DFT results

Formula	Method	Theoretical maximum gap around the Fermi energy [eV]	Theoretical energy gap between occupied and unoccupied states [eV]	expt.
defect chalcopyrite cadmium gallium selenide	DFT-HSE06	2.478	2.478	band gap = 2.43 eV (single crystal, photoelectric measurements)
defect chalcopyrite cadmium gallium telluride	HSE06@PBE	1.935	1.935	-